Calculated properties

Task: estimate the HSE06+D3(BJ) result for an S vacancy decorated with 2 H atoms in the interfacial region of amorphous HfO$_{2}$ on monolayer MoS$_{2}$ (1.5 Å into the monolayer MoS2 from interface 1) (remark: one site in one model; its depth differs with its charge; this method missed its lab check).
Answer: isotropic part of the 95Mo hyperfine tensor at the atom with the largest spin, charge state 0 28.7 MHz